rhombohedral In2Mg2Sr2Ba [R-3m, #166], (11-20) slab, 13.0 Å film
functional: SG4
density of states within about 0.2 eV of the Fermi energy: 0.863 states/eV per atom

InAg2Mg2, film with its surfaces parallel to the (100) planes, about 8 Å thick (on the ordered crystal's own axes), with Au for the outermost Ag
functional: HSE06
density of states within about 0.2 eV of the Fermi energy: 0.346 states/eV per atom

orthorhombic Ga3Sr2 [Cmcm, #63], (001) slab, 10.8 Å film
functional: PBEsol
density of states within about 0.2 eV of the Fermi energy: 0.661 states/eV per atom

rhombohedral Au2NiMg4 [R-3m, #166], (10-10) slab, 3.9 Å film
functional: rMS-RPBEl
density of states within about 0.2 eV of the Fermi energy: 0.453 states/eV per atom

monoclinic Ru2Si [C2/m, #12], (100) slab, 4.9 Å film
functional: PBEsol
density of states within about 0.2 eV of the Fermi energy: 1.094 states/eV per atom

CoPt3Ni3 [Imm2]
functional: LDA
density of states within about 0.2 eV of the Fermi energy: 1.321 states/eV per atom
degree of spin polarisation around EF: -52.75 %
highest spin moment of any atom: 1.817 Bohr magnetons

trigonal Ni2TiSi6 [P-3m1, #164], (10-10) slab, 9.6 Å film
functional: TM
density of states within about 0.2 eV of the Fermi energy: 0.405 states/eV per atom

monoclinic IrV2Te6 [C2/m, #12], (110) slab, 7.7 Å film
functional: r2SCAN
density of states within about 0.2 eV of the Fermi energy: 0.444 states/eV per atom
degree of spin polarisation around EF: 33.46 %
highest spin moment of any atom: 2.064 Bohr magnetons

tetragonal Y5Te [P4/mmm, #123], (110) slab, 10.7 Å film
functional: HSE06
density of states within about 0.2 eV of the Fermi energy: 1.100 states/eV per atom

tetragonal Al3CuAg3 [I4mm, #107]
functional: SG4
density of states within about 0.2 eV of the Fermi energy: 0.276 states/eV per atom

orthorhombic Ni2Co2GeSi3 [Fmm2, #42], (110) slab, 6.6 Å film
functional: HISS
density of states within about 0.2 eV of the Fermi energy: 0.164 states/eV per atom
degree of spin polarisation around EF: 3.16 %
highest spin moment of any atom: 1.660 Bohr magnetons

cubic RhCa2 [Fm-3m, #225], (111) slab, 7.9 Å film
functional: HSE06
density of states within about 0.2 eV of the Fermi energy: 0.616 states/eV per atom

rhombohedral AuPd2Ba [R-3m, #166], (10-10) slab, 4.0 Å film
functional: PBEsol
density of states within about 0.2 eV of the Fermi energy: 0.495 states/eV per atom

FeAs4 [C2/m], (001) surface, 18.6 Å film
functional: optPBE-vdW
density of states within about 0.2 eV of the Fermi energy: 0.398 states/eV per atom

cubic GaRh3 [Pm-3m, #221]
functional: LDA
density of states within about 0.2 eV of the Fermi energy: 1.102 states/eV per atom
mean magnitude of the group velocity on the Fermi surface: 3.033 10⁵ m/s
G_Hill: 64.62 GPa
E_VRH: 179.2 GPa
C11: 296.8 GPa
C12: 247.7 GPa

Au3CuIn [Pmmn], (100) surface, 8.3 Å film
functional: PBEsol
remark: doubtful
density of states within about 0.2 eV of the Fermi energy: 0.373 states/eV per atom

orthorhombic AgW5 [Cmmm, #65], (010) slab, 13.9 Å film
functional: r2SCAN+SOC
density of states within about 0.2 eV of the Fermi energy: 0.830 states/eV per atom

Ti2GaGe3, (010) film, about 11 Å thick (on the ordered crystal's own axes), with Hf for the outermost Ti
functional: v2-sregTM
density of states within about 0.2 eV of the Fermi energy: 0.568 states/eV per atom

MgMnPd6 [I4mm], (100) surface, 9.7 Å film
functional: AM05
density of states within about 0.2 eV of the Fermi energy: 0.910 states/eV per atom
degree of spin polarisation around EF: 7.20 %
highest spin moment of any atom: 4.090 Bohr magnetons

orthorhombic Cu3AgRu2 [Amm2, #38]
functional: LDA
density of states within about 0.2 eV of the Fermi energy: 1.111 states/eV per atom

lacunar spinel V4GeSe8 [F-43m], (001) surface, 15.1 Å film
functional: r2SCAN
density of states within about 0.2 eV of the Fermi energy: 0.263 states/eV per atom
degree of spin polarisation around EF: -53.81 %
highest spin moment of any atom: 1.282 Bohr magnetons

hexagonal ZnIr3 [P-6m2, #187]
functional: HSE12s
density of states within about 0.2 eV of the Fermi energy: 0.682 states/eV per atom
mean magnitude of the group velocity on the Fermi surface: 5.287 10⁵ m/s

tetragonal InSc8S4 [I4/m, #87], (101) slab, 10.3 Å film
functional: BLYP
density of states within about 0.2 eV of the Fermi energy: 0.922 states/eV per atom

tetragonal PdMn2Hf3 [P4/mmm, #123], (110) slab, 9.0 Å film
functional: r2SCAN+rVV10
density of states within about 0.2 eV of the Fermi energy: 0.712 states/eV per atom
degree of spin polarisation around EF: -10.26 %